rev-vdW-DF2 gives the reaction AlH3(N(CH3)3)* → AlH2(N(CH3)3)* + H* on Ir(111) precovered with 6.8 Cl per nm² (1.03 nm² cell) (remark: the saddle has no imaginary mode on a rigid slab) an Al-H separation at the saddle point for the dissociating bond of 1.97 Å, a net adsorbate charge at the transition state from Bader analysis of 1.50 e and a ZPVE correction to the forward barrier height of 0.01 eV.
rev-vdW-DF2 gives surface decomposition of AlH₂Cl* to AlHCl* + H* on the Al termination of NiAl(100) an Al-H separation at the saddle point for the dissociating bond of 2.83 Å, a modulus of the imaginary harmonic frequency of the transition structure on a rigid slab of 451 cm⁻¹, a net adsorbate charge at the transition state from Bader analysis of -1.24 e and a ZPVE correction to the forward barrier height of -0.06 eV.
rev-vdW-DF2 gives AlH(N(CH₃)₃)(a) → Al(N(CH₃)₃)(a) + H(a) over Al-terminated Ni₂Al₃(101̄1) an Al-H separation at the saddle point for the dissociating bond of 3.05 Å, a modulus of the imaginary harmonic frequency of the transition structure on a rigid slab of 255 cm⁻¹ and a ZPVE correction to the forward barrier height of -0.05 eV.
rev-vdW-DF2 gives H abstraction from adsorbed AlH2Cp, giving adsorbed AlHCp and adsorbed H, on Al/Ru-terminated RuAl(110) an Al-H separation at the saddle point for the dissociating bond of 2.44 Å, a modulus of the imaginary harmonic frequency of the transition structure on a rigid slab of 260 cm⁻¹, a net adsorbate charge at the transition state from Bader analysis of -0.07 e and a ZPVE correction to the forward barrier height of -0.02 eV.